Calculated properties

With r2SCAN, we obtain for Ca₃PdGa₃Si₂ (space group P6̄2m, hexagonal) a g(E_F) of 0.29 per eV per atom. Calculations on C8H20Cu4N2O18P4 (space group P-1) with r²SCAN+rVV10 yield an incompressibility of 38 GPa. Calculations on YHf₂Sn (space group Cmcm, orthorhombic) with r2SCAN yield a logarithmic volume derivative of the magnetic moment of -0.11 and a bulk modulus of elasticity of 85.0 GPa. With r²SCAN+rVV10, we obtain for 2MC-Sb₅O₇I a number of 5p electrons per iodine atom in filled states of 5.5 and an occupied I 5p band center relative to the valence band maximum of -0.64 eV. With r²SCAN+U, we obtain for BaMoO₃ (space group P4/mmm, tetragonal) a single-crystal elastic constant C11 of 298 GPa, a single-crystal elastic constant C12 of 107 GPa, a single-crystal elastic constant C13 of 96.8 GPa, a single-crystal elastic constant C33 of 402 GPa, a single-crystal elastic constant C44 of 89.4 GPa and a single-crystal elastic constant C66 of 85.8 GPa. With r²SCAN+U, we obtain for Sr₂La₆Cu₃IrO₁₆ (space group C2/m, monoclinic) an absolute value of the spin moment μ_S at the Cu site (SOC included) of 0.62 μB, an absolute value of the spin moment μ_S at the Ir site (SOC included) of 0.43 μB and a spin contribution to the total magnetic moment with SOC of 1.86 μB per formula unit. Calculations on NpNiAsN (space group P4/nmm, tetragonal) with r2SCAN yield a formation energy from the elements of -1.08 eV/atom. With r²SCAN+rVV10, we obtain for CsS₃ (space group P1̄, triclinic) a single-crystal elastic constant C24 of 1.1 GPa, a single-crystal elastic constant C25 of 1.4 GPa, a single-crystal elastic constant C26 of 1.8 GPa, a single-crystal elastic constant C34 of -1.7 GPa, a single-crystal elastic constant C35 of -1.7 GPa and a single-crystal elastic constant C36 of -1.2 GPa. Calculations on Ru₂GaB₂ (space group I4/mmm, tetragonal) with r2SCAN yield an average Bader charge of Ru of -0.30 e, an average Bader charge of Ga of 0.36 e and an average Bader charge of B of 0.12 e. Calculations on C16H16ClNO4 (space group Cc) with r²SCAN+rVV10 yield an effective mass of electrons of 13.00 m_0. Calculations on Ta₂InB (space group P6₃/mmc, hexagonal) with r2SCAN yield a number of 2p electrons per boron atom in filled states of 2.6 and an occupied B 2p band center relative to the Fermi level of -3.41 eV. With r2SCAN, we obtain for V5Zn2 (space group I4/mmm) a ρλ product along the least favorable axis of 73.6 ×10⁻¹⁶ Ω m². With r2SCAN, we obtain for CoPd₆Ag (space group P4/mmm, tetragonal) a main component V_zz of the EFG tensor at Co of -2.80 ×10²¹ V/m², a cobalt electric field gradient (EFG) asymmetry parameter of 0.00, a modulus of the cobalt nuclear quadrupole coupling e²Qq/h of 28.4 MHz, a Co NQR frequency ν_NQR (highest line) of 6.08 MHz, a main component V_zz of the EFG tensor at Ag of 0.60 ×10²¹ V/m² and a silver electric field gradient (EFG) asymmetry parameter of 0.00. With r2SCAN, we obtain for CoRh₅Ga₆ (space group Immm, orthorhombic) an incompressibility of 199 GPa. With HSE06, we obtain for BNH₃F₃ (space group Pbca, orthorhombic) a calculated minimum direct energy gap of 10.09 eV and a calculated E_g^SOC of 10.09 eV. Calculations on Li₂ScNpSe₄ (space group P2/m, monoclinic) with r2SCAN yield an average volume per atom of 22.7 A^3/atom.